Computed values

crystal, space group, method, remark, In4Ga2P3Sb3–In4Ga2P3As3 mixing energy (Cm endmembers as reference) [meV per atom]
As2 Ga2 In4 P3 Sb1, Cm, PBE+rVV10L, doubtful: it includes the strain energy of another functional's geometry, 10.34